Computed values

Within hybrid DFT (HSE06), a Na-on-Ge substitution in α-quartz GeO2 (remark: this charge state isn't settled) is found to have a minimum Na–O interatomic distance in charge state -3 of 2.19 angstrom and an off-centre displacement of the Na atom at charge -3 of 0.27 angstrom.
Na on Zr's site in HfZrO4 in Cmmm was studied in hybrid DFT (HSE06), where its minimum Na–O interatomic distance in charge state +1 equals 2.14 angstrom, its off-centre displacement of the Na atom at charge +1 equals 0.13 angstrom, its minimum Na–O interatomic distance in charge state 0 equals 2.10 angstrom, its off-centre displacement of the Na atom at charge 0 equals 0.34 angstrom, its minimum Na–O interatomic distance in charge state -3 equals 2.22 angstrom and its off-centre displacement of the Na atom at charge -3 equals 0.01 angstrom.
Within hybrid DFT (HSE06), interstitial Na in ZrO2 in P42/nmc is found to have a minimum Na–O interatomic distance in charge state +1 of 2.17 angstrom and a minimum Na–O interatomic distance in charge state 0 of 2.18 angstrom.
Within hybrid DFT (HSE06), Na in an interstitial position in YAG (Y3Al5O12) (remark: this charge state isn't settled) is found to have a minimum Na–O interatomic distance in charge state -1 of 2.10 angstrom.
Within DD-RSH-CAM, a Na-on-Hf substitution in ferroelectric orthorhombic HfO2 is found to have a minimum Na–O interatomic distance in charge state -3 of 2.18 angstrom and an off-centre displacement of the Na atom at charge -3 of 0.07 angstrom.
Na in an interstitial position in Dy2O3 in Ia-3, cubic was studied in hybrid DFT (HSE06) (remark: this charge state isn't settled), where its minimum Na–O interatomic distance in charge state +1 equals 2.30 angstrom and its minimum Na–O interatomic distance in charge state -1 equals 2.29 angstrom.
Within hybrid DFT (HSE06), a Na-on-Sn substitution in rutile SnO2 (remark: this charge state isn't settled) is found to have a minimum Na–O interatomic distance in charge state +1 of 2.15 angstrom, an off-centre displacement of the Na atom at charge +1 of 0.00 angstrom, a minimum Na–O interatomic distance in charge state 0 of 2.05 angstrom, an off-centre displacement of the Na atom at charge 0 of 0.33 angstrom, a minimum Na–O interatomic distance in charge state -1 of 2.18 angstrom and an off-centre displacement of the Na atom at charge -1 of 0.01 angstrom.
Na on Y's site in cubic Y2O3 in Ia-3 (on the 8a site with 6 O neighbours at a mean 2.28 Å) was studied in hybrid DFT (HSE06) (remark: this charge state isn't settled), where its minimum Na–O interatomic distance in charge state +4 equals 2.15 angstrom, its off-centre displacement of the Na atom at charge +4 equals 0.70 angstrom, its minimum Na–O interatomic distance in charge state +2 equals 2.27 angstrom, its off-centre displacement of the Na atom at charge +2 equals 0.34 angstrom, its minimum Na–O interatomic distance in charge state +1 equals 2.23 angstrom and its off-centre displacement of the Na atom at charge +1 equals 0.56 angstrom.
Within hybrid DFT (HSE06), a Na-on-Al substitution in alpha-Al2O3 in R-3c, rhombohedral is found to have a minimum Na–O interatomic distance in charge state 0 of 1.94 angstrom, an off-centre displacement of the Na atom at charge 0 of 0.32 angstrom, a minimum Na–O interatomic distance in charge state -1 of 2.03 angstrom, an off-centre displacement of the Na atom at charge -1 of 0.18 angstrom, a minimum Na–O interatomic distance in charge state -2 of 2.03 angstrom and an off-centre displacement of the Na atom at charge -2 of 0.15 angstrom.
Within DFT (r2SCAN), Na in an interstitial position in Pb2ZrTiO6 in R3m, rhombohedral is found to have a minimum Na–O interatomic distance in charge state +1 of 2.14 angstrom and a minimum Na–O interatomic distance in charge state 0 of 2.16 angstrom.
Within DFT (r2SCAN), interstitial Na in hexagonal La2O3 in P-3m1 (remark: this charge state isn't settled) is found to have a minimum Na–O interatomic distance in charge state 0 of 2.37 angstrom.